First-principles data

* Mg2TiSn(SO4)6 (R3, No. 146): r2SCANh net magnetization 0.0 μB/atom
* In7GaSb8 (F-43m): r2SCAN+rVV10 net magnetization 0.0 μB/atom
* Mg8AlSn7As16 (I-4, No. 82): HSEsol net magnetization 0.0 μB/atom
* La24Al7RhO48 (Cm, No. 8): DFT-PBEsol (remark: the magnetic order is undecided) net magnetization 0.0 μB/atom
* keutschite (AgCu2AsS4): DFT-r2SCAN net magnetization 0.0 μB/atom
* CuNi2O4 (I41/amd): DFT-r2SCAN net magnetization 0.1 μB/atom
* MgPd2 (Pnma): DFT-r2SCAN net magnetization 0.0 μB/atom
* HgNi2Se3 (P-3m1, No. 164): DFT-r2SCAN net magnetization 0.0 μB/atom